At the MACE-MPA-0 (machine-learned potential) level, monoclinic AlNbO₄ (C2/m, No. 12) (under uniaxial strain of +2.4% in the [100] direction) shows an energy relative to the unstrained cell of 3.805 meV/atom and a uniaxial stress, positive in tension of 4.068 GPa. According to Stillinger-Weber (force field), ZnS (P6₃mc, No. 186) ((0001) biaxial strain, ε = -0.8%) has an energy relative to the unstrained cell of 0.809 meV/atom and a mean in-plane stress, positive in tension of -0.894 GPa. At the DFT-PBEsol level, TaNbP₂ (Imm2, No. 44) (+1% [010] uniaxial strain, lateral dimensions fixed) shows an energy relative to the unstrained cell of 1.640 meV/atom and a uniaxial stress, positive in tension of 3.643 GPa. At the PET-MAD-S 1.6 (machine-learned potential) level, Nb₃N₂ (R3̄m, No. 166) ((0001) biaxial strain, ε = +2%) shows an energy relative to the unstrained cell of 6.879 meV/atom and a mean in-plane stress, positive in tension of 4.551 GPa. At the EAM (force field) level, Fe₅Co₄Ni (Cmmm, No. 65) ((001) biaxial strain, ε = +1.6%) shows an energy relative to the unstrained cell of 2.089 meV/atom and a mean in-plane stress, positive in tension of 1.899 GPa. At the DFT-r2SCAN level, SiO₂ (I4/mmm, No. 139) (-3% [100] uniaxial strain, lateral dimensions fixed) shows an energy relative to the unstrained cell of 3.829 meV/atom and a uniaxial stress, positive in tension of -1.458 GPa. According to DFT (LDA), Al2SeS (Pmn21) (-0.8% uniaxial strain along [100]) (remark: doubtful: it relaxed to a cell whose proportions differ from the given one's by over 8%) has an energy relative to the unstrained cell of 0.456 meV/atom and a uniaxial stress, positive in tension of -0.717 GPa. At the PBE+D3(BJ) level, WMoS₄ (P3̄m1, No. 164) ((0001) biaxial strain, ε = +1%) shows an energy relative to the unstrained cell of 2.889 meV/atom and a mean in-plane stress, positive in tension of 2.835 GPa.